Calculated properties

HSE06 predicts that Sn_Se in free-standing puckered monolayer SnSe (remark: an unsure charge correction; such values missed their lab check) has a charge-state transition level (+2/0) referenced to the VBM of 0.35 eV, a charge-state transition level (+2/0) under the CBM of 1.25 eV and a position of the +2/0 defect transition level relative to E_vac of -4.43 eV.

DD-PBE0 on r²SCAN geometries gives an extra Ru atom in silicon-rich hydrogenated amorphous silicon nitride (SiN:H) with 13% H (mean over cells' lowest sites) (remark: not checked against measurements; the glass is a bond-switching model; a charge between them is left out, as it didn't stay on the guest) a charge-state transition level (+4/+2) referenced to the VBM of 0.16 eV.

HSE06 gives an O vacancy in rutile tin dioxide (energetically preferred configuration in each charge state) (remark: not checked against measurements) a charge-state transition level (+2/+1) referenced to the VBM of 2.42 eV, a linear pressure coefficient of ε(+2/+1) − E_VBM of 2 meV/GPa and a pressure coefficient of the (+2/+1) transition level relative to the conduction band, as depth below the CBM of 53 meV/GPa.

rev-vdW-DF2 gives a single palladium atom adsorbed on a suspended InSe monolayer (remark: such values missed their lab check) a charge-state transition level (+1/0) referenced to the VBM of -0.21 eV, a charge-state transition level (+1/0) under the CBM of 1.67 eV and a position of the +1/0 defect transition level relative to E_vac of -6.37 eV.

r²SCAN with HSE06 band edges gives Ru incorporated on the Ge sublattice in alpha-quartz germania (space group P3121) (remark: less sure for a partly filled d or f shell; a charge may not be stable; the host's gap may be too narrow) a charge-state transition level (0/-1) referenced to the VBM of 4.80 eV, a charge-state transition level (0/-1) under the CBM of 0.69 eV, a charge-state transition level (-1/-2) referenced to the VBM of 5.02 eV and a charge-state transition level (-1/-2) under the CBM of 0.47 eV.

r²SCAN with HSE06 band edges gives interstitial Ta in YAG (YAG) (space group Ia-3d) (remark: a lower state may be missing; spin-orbit coupling matters here, and is left out; less sure for a partly filled d or f shell; the host's gap may be too narrow) a charge-state transition level (+2/+1) referenced to the VBM of 5.08 eV, a charge-state transition level (+2/+1) under the CBM of 1.18 eV, a charge-state transition level (+1/-1) referenced to the VBM of 5.64 eV and a charge-state transition level (+1/-1) under the CBM of 0.61 eV.

HSE06 gives interstitial Al in monoclinic arsenic selenide (remark: a lower state may be missing; this method missed its lab check) a charge-state transition level (+3/+1) referenced to the VBM of 0.71 eV and a charge-state transition level (+3/+1) under the CBM of 1.35 eV.

DD-RSH-CAM gives Co incorporated on the Al sublattice in cubic AlSb (aluminum antimonide) (space group F-43m) (remark: spin-orbit coupling matters here, and is left out; may be too deep; less sure for a partly filled d or f shell; this method missed its lab check) a charge-state transition level (0/-1) referenced to the VBM of 0.23 eV and a charge-state transition level (0/-1) under the CBM of 1.56 eV.

dielectric-dependent range-separated hybrid r²SCAN gives Fe on Mo's site in free-standing monolayer 2H-MoSe2 (remark: the defect holds the carrier little better than the perfect sheet does; a charge is only barely stable; such values missed their lab check) a charge-state transition level (-1/-2) referenced to the VBM of 2.38 eV, a charge-state transition level (-1/-2) under the CBM of 0.05 eV and a position of the -1/-2 defect transition level relative to E_vac of -3.60 eV.

HSE06 predicts that Cd incorporated on the Zr sublattice in m-zirconium dioxide (energetically preferred configuration in each charge state) (remark: not checked against measurements) has a charge-state transition level (0/-2) referenced to the VBM of 1.38 eV, a linear pressure coefficient of ε(0/-2) − E_VBM of 1 meV/GPa and a pressure coefficient of the (0/-2) transition level relative to the conduction band, as depth below the CBM of -5 meV/GPa.

HSE06 predicts that interstitial Ni in monoclinic ordered Ga0.125Al0.875N (space group Cm) (alloy with ordered site occupancies) (remark: a lower state may be missing; less sure for a partly filled d or f shell; a charge may not be stable; the host's gap may be too narrow; this method missed its lab check) has a charge-state transition level (0/-2) referenced to the VBM of 5.06 eV and a charge-state transition level (0/-2) under the CBM of 0.16 eV.

r²SCAN+rVV10 with spin–orbit coupling predicts that a vacancy of Se beside a vacancy of Se in the same plane in free-standing monolayer GaSe (remark: such values missed their lab check) has a charge-state transition level (+2/+1) referenced to the VBM of -0.22 eV, a charge-state transition level (+2/+1) under the CBM of 2.79 eV, a position of the +2/+1 defect transition level relative to E_vac of -6.28 eV, a charge-state transition level (+1/0) referenced to the VBM of 0.18 eV, a charge-state transition level (+1/0) under the CBM of 2.39 eV and a position of the +1/0 defect transition level relative to E_vac of -5.88 eV.

HSE06 gives interstitial K in low quartz (silica) (N↑ − N↓ equivalent to 0 μB at q = +1 and 1 μB at q = 0) (remark: one charge is never the lowest (negative U)) a charge-state transition level (+1/0) referenced to the VBM of 7.48 eV and a charge-state transition level (+1/0) under the CBM of 0.34 eV.

r²SCAN gives N on O's site in amorphous InGaZnO4 (cooled at 270 K/ps) (at an O site originally bonded to Zn at 1.87 Å, Zn at 1.98 Å, In at 2.08 Å, In at 2.22 Å) (remark: a learned potential made the glass; not checked against measurements, and a related check on crystals missed; one site in one model; includes a lasting rearrangement of the glass) a charge-state transition level (+1/-1) referenced to the VBM of 0.81 eV.

DD-RSH-CAM predicts that interstitial N in beta-gallium(III) oxide (remark: a lower state may be missing; the host's gap may be too wide; this method missed its lab check) has a charge-state transition level (+3/+1) referenced to the VBM of 2.72 eV, a charge-state transition level (+3/+1) under the CBM of 3.03 eV, a charge-state transition level (+1/0) referenced to the VBM of 3.31 eV and a charge-state transition level (+1/0) under the CBM of 2.45 eV.

r²SCAN gives a B interstitial in c-boron nitride (energetically preferred configuration in each charge state) (remark: not checked against measurements) a charge-state transition level (+1/0) referenced to the VBM of 3.04 eV, a linear pressure coefficient of ε(+1/0) − E_VBM of 9 meV/GPa and a pressure coefficient of the (+1/0) transition level relative to the conduction band, as depth below the CBM of -5 meV/GPa.

DD-RSH-CAM gives Fe on Si's site in α-Si3N4 (space group P31c) (on the 6c site with 4 N neighbours at a mean 1.74 Å) (remark: less sure for a partly filled d or f shell; a charge may not be stable; this method missed its lab check) a charge-state transition level (+1/0) referenced to the VBM of 0.53 eV and a charge-state transition level (+1/0) under the CBM of 6.72 eV.

HSE06 gives As on C's site next to O on C's site in C (space group Fd-3m) (in its lowest form at each charge) (remark: the pair may not be bound) a charge-state transition level (+2/+1) referenced to the VBM of 0.34 eV, a linear pressure coefficient of ε(+2/+1) − E_VBM of -6 meV/GPa and a pressure coefficient of the (+2/+1) transition level relative to the conduction band, as depth below the CBM of 11 meV/GPa.

r²SCAN+rVV10 on r²SCAN geometries predicts that interstitial Ru in a-Si:H with 10 at.% H (mean over the most stable site of each cell) (remark: not checked against measurements; a learned potential made the glass; an electronic state is unsure; charge or spin leaves the guest in some cells; inside a band) has a charge-state transition level (+2/+1) referenced to the VBM of -0.17 eV.

DD-RSH-CAM gives interstitial Ag in c-indium(III) oxide (remark: a lower state may be missing; less sure for a partly filled d or f shell; the carriers may be the host's own; a charge may not be stable; the host's gap may be too wide; this method missed its lab check) a charge-state transition level (+3/+2) referenced to the VBM of 0.90 eV and a charge-state transition level (+3/+2) under the CBM of 2.78 eV.

DD-RSH-CAM gives interstitial Cl in monoclinic ordered In0.125Al0.875N (space group Cm) (alloy with ordered site occupancies) (remark: a lower state may be missing; not converged with the cell's size; a charge may not be stable; this method missed its lab check) a charge-state transition level (+1/0) referenced to the VBM of 3.55 eV, a charge-state transition level (+1/0) under the CBM of 1.68 eV, a charge-state transition level (0/-1) referenced to the VBM of 3.72 eV and a charge-state transition level (0/-1) under the CBM of 1.50 eV.

HISS gives Al on Si's site next to a vacancy of Si in diamond cubic Si (space group Fd-3m) (net spin 2 μB at charge -1 and 1 μB at charge -2) (remark: the spin is unsure; it has rearranged away from the named sites; this method missed its lab check) a charge-state transition level (-1/-2) referenced to the VBM of 1.20 eV and a charge-state transition level (-1/-2) under the CBM of 0.22 eV.

r²SCAN+rVV10 with spin–orbit coupling predicts that fluorine atom replacing selenium in a free-standing 1T-PtSe2 monolayer (remark: such values missed their lab check) has a charge-state transition level (+1/0) referenced to the VBM of 0.40 eV, a charge-state transition level (+1/0) under the CBM of 1.00 eV, a position of the +1/0 defect transition level relative to E_vac of -5.36 eV, a charge-state transition level (0/-1) referenced to the VBM of 1.37 eV, a charge-state transition level (0/-1) under the CBM of 0.02 eV and a position of the 0/-1 defect transition level relative to E_vac of -4.38 eV.

HSE06 predicts that interstitial Li in monoclinic HfO2 (space group P21/c) (net spin 0 μB at charge +1 and 1 μB at charge 0) (remark: one charge is never the lowest (negative U)) has a charge-state transition level (+1/0) referenced to the VBM of 5.44 eV and a charge-state transition level (+1/0) under the CBM of 0.28 eV.